| Formula | Space group | Case | Functional | Remark | Result | lab value |
|---|---|---|---|---|---|---|
| GaPd₂Y₂ | P4/mbm | - | DFT-PBEsol | - | DOS within ~0.4 eV of EF 0.612 states/eV per atom | - |
| Ba5Mg | C2/m | (100) surface, 20.5 Å film | DFT-r2SCAN | - | surface energy per unit area 0.31 J/m^2 | - |
| Mn₃O₆Re | P2₁/c | (010) slab, film thickness 7.8 Å | PET-OMat-S (machine-learned potential) | not the ground state | surface energy per unit area 0.85 J/m^2 | - |
| InAl2As2Sb | P3m1 | Zn substituting for In (next to 1 As and 3 Sb), 1 in 8 | DFT-r2SCAN | - | a-axis lattice constant 4.168 Å; c-axis length 20.95 Å; average nearest-neighbor distance at the 4-coordinate dopant site 2.537 Å; volumetric strain based on volume per atom -1.545 % | - |
| Ti3SnC | Cmcm | neutral Sn vacancy, 30-atom cell | DFT-r2SCAN | - | DOS within ~0.4 eV of EF 0.708 states/eV per atom | - |
| Ca₅S₈Y₃ | R3̄m | neutral calcium vacancy defect (site 2 of 3), 32-atom simulation cell, with respect to the elemental phases | MACE-MPA-0 (machine-learned potential) | - | E_f 1.70 eV | - |
| IORb₃ | Pm3̄m | tellurium substitutional on iodine, 1 of 7 replaced | MS0 | - | total spin magnetic moment of the cell 1 μ_B; largest local spin magnetic moment μ_spin 0.269 μ_B | - |
| ordered Ga₀.₈Al₀.₂As₀.₂Sb₀.₈ | Imm2 | neutral antisite arsenic on the gallium sublattice (site 2 of 4), 50-site supercell | HISS+SOC | - | theoretical largest spacing between adjacent energy levels near the Fermi level 0.539 eV; theoretical HOMO-LUMO energy gap ΔEHL 0.539 eV | - |
| Co₄NiV | C2/m | - | SevenNet-0 (machine-learned potential) | - | Voigt–Reuss–Hill shear modulus 58.27 GPa; Hill Young's modulus EH 156.2 GPa; maximum zone-centre vibrational frequency of the computational cell 275.8 cm-1; alloy formation enthalpy from the C2/m parent compounds VNi₅ and VCo₅ 19.17 meV atom⁻¹; Poisson's ratio (Hill) 0.340; polycrystalline longitudinal elastic wave velocity vl 5.212 km/s | - |
| TiW2 | I4/mmm | (101) surface, 11.9 Å film | DFT-HSE06 | - | theoretical Eg 0.00 eV | - |
| ordered SnW₀.₅Mo₀.₅S₄ | P3m1 | - | r²SCAN+D3(BJ) | - | theoretical HOMO-LUMO energy gap ΔEHL 0.000 eV | - |
| CdPb₄S₅ | Immm | - | DFT-r2SCAN | - | a-axis lattice constant 4.116 Å; b 5.929 Å; c-axis length 20.81 Å | - |
| VRu3 | Pm-3m | - | DFT-r2SCAN | - | volume 13.4 Å3/atom | - |
| GaInO₃ II | - | calcium substitutional on indium, 1 of 6 replaced | DFT-PBEsol | - | total spin magnetic moment of the cell 1.001 μ_B; largest local spin magnetic moment μ_spin 0.067 μ_B | - |
| PtAu3 | I4/mmm | - | BEEF-vdW | - | DOS within ~0.2 eV of EF 0.249 states/eV per atom | - |
| InTi₅ | Cmmm | - | DFT-HSE06 | - | DOS within ~0.2 eV of EF 0.933 states/eV per atom | - |
| CdO₄Rh₂ | I4₁/amd | platinum substitutional on rhodium, 1 of 8 replaced | DFT-HSE06 | - | theoretical largest spacing between adjacent energy levels near the Fermi level 2.102 eV; theoretical HOMO-LUMO energy gap ΔEHL 0.000 eV | - |
| Al₄LaPd₂Rh | R3̄m | neutral lanthanum vacancy defect, 32-site supercell | DFT-HSE06 | - | DOS within ~0.4 eV of EF 0.359 states/eV per atom | - |
| TiTa2Ru4Al | R-3m | - | DFT-PBEsol | - | bulk modulus B0 257 GPa | - |
| SrPt2Zn3 | P6/mmm | La substituting for Sr, 1 in 6 | DFT-HSE06 | - | substitutional energy -0.72 eV | - |
| Co₂Sc₃Zn | P4/mmm | (110) slab, film thickness 8.7 Å | DFT-r2SCAN | - | work function φ 3.75 eV | - |
| Y4PtZn2Al | R-3m | (11-20) surface, 9.9 Å film | DFT-r2SCAN | - | work function φ 3.40 eV | - |
| stannite CdCu₂SiTe₄ | I4̄2m | selenium substitutional on copper, 1 of 8 replaced | DFT-PBEsol | doubtful: the moment doesn't fit the electron count, so bands are partly filled on this k-mesh | theoretical largest spacing between adjacent energy levels near the Fermi level 0.306 eV; theoretical HOMO-LUMO energy gap ΔEHL 0.000 eV | - |
| Co₅IrV₆ | Immm | - | DFT-HSE06 | doubtful: it includes the strain energy of another functional's geometry | formation energy per atom -0.35 eV per atom | - |
| Ru₆SbTi₅ | Immm | (001) slab, film thickness 13.0 Å | r²SCAN+SOC | - | DOS within ~0.2 eV of EF 0.590 states/eV per atom | - |
| Au₁₆PdPt₃U₄ | P4̄3m | - | SevenNet-0 (machine-learned potential) | doubtful: the cell and its end members may not have kept one structure | alloy formation enthalpy from the F4̄3m parent compounds UPdAu₄ and UPtAu₄ -2.038 meV atom⁻¹ | - |
| alpha-osmium tetraphosphide | - | cobalt substitutional on osmium, 1 of 6 replaced | DFT-HSE06 | doubtful | total spin magnetic moment of the cell 0.000 μ_B; largest local spin magnetic moment μ_spin 0.010 μ_B | - |
| β-zinc molybdate | - | silver substitutional on zinc, 1 of 4 replaced | DFT (LDA) | - | theoretical largest spacing between adjacent energy levels near the Fermi level 1.117 eV; theoretical HOMO-LUMO energy gap ΔEHL 0.000 eV | undoped ZnMoO4 (wolframite, P2/c): band gap 3.22 eV |
| CuIr | C2/m | (100) slab, film thickness 17.1 Å | DFT-HSE06 | - | DOS within ~0.2 eV of EF 0.737 states/eV per atom | - |
| Mg₄Pt₃ | R3̄m | - | r²SCAN+SOC | - | DOS within ~0.2 eV of EF 0.306 states/eV per atom | - |
| P₅Sc₄Ta | Immm | - | MACE-MPA-0 (machine-learned potential) | - | Voigt–Reuss–Hill shear modulus 83.67 GPa; Hill Young's modulus EH 201.2 GPa; maximum zone-centre vibrational frequency of the computational cell 353.9 cm-1; Poisson's ratio (Hill) 0.203; polycrystalline longitudinal elastic wave velocity vl 6.832 km/s; aggregate shear-wave velocity VS 4.173 km/s | - |
| AsB₃PSb | Cm | (010) slab, film thickness 8.5 Å | DFT-r2SCAN | - | surface energy per unit area 1.44 J/m^2 | - |